Compound; Symmetry; Functional; Total magnetic moment per atom [Bohr magnetons per atom]
LaMn₂Au₄; I4/mmm; r²SCAN; 0.00
orthorhombic perovskite YbCrO₃; -; r²SCAN+U; 0.00
chalcopyrite AgAlSe₂; -; r²SCAN+D4; 0.00
Rb₂TcI₆; P2₁/c; r²SCAN+rVV10; 0.00
Na₂Mn₃S₄; Cm; r²SCAN+rVV10; 0.56
Eu2PI; R-3m; r²SCAN; 3.50
Th₂SbN₂; Cmce; GGA-PBE; 0.00
Cs₂AgIBr₂; Cmc2₁; HSEsol; 0.00
CoPtO3; C2/m; r²SCAN+U; 0.00
PdCuAu₂; P4/nmm; r²SCAN; 0.00
Pd₄Pt₃Cu₄; Immm; r²SCAN; 0.00
K₃As; P6/mmm; HSE; 0.00
Ti₅Cu₇B₈; Pmmm; GGA-PBE; 0.00
KInGeTe4; I-4; r²SCAN+rVV10; 0.00
CaLaFeO₄; Aem2; r²SCAN+U; 0.00
Rb5I4Br; P-6m2; r²SCAN+rVV10; 0.00